otherwise unpassivated Si(001)-2×1 surface, band of the Ge-H stretch of GeH bonded to three Si (one mode per cell) at the reacting site before the step Cl* + H* → HCl(g) (at neighbouring atoms of two dimers in one row (Si-Cl and Ge-H)), 2.4 nm² cell
functional: rev-vdW-DF2
remark: not checked against measurements
infrared intensity (per cell, field normal to the surface): 18 km/mol

amorphous SiO2 surface with 4.1 OH groups per nm², band of the bend of OH bonded to Si (mixed with the Si-O stretch of OH bonded to Si; motion of the slab's own bonds; the higher in wavenumber of 2 such; one mode per cell) at the reacting site before the step O-H* + Si2Cl6 → O-Si(SiCl3)Cl2* + HCl (SiCl3 = trichlorosilyl), 1.5 nm² cell
functional: DFT-PBEsol
remark: not checked against measurements; one small patch, and a learned potential made the glass; less sure, as it couples to atoms that were held
infrared intensity (per cell, field normal to the surface): 76 km/mol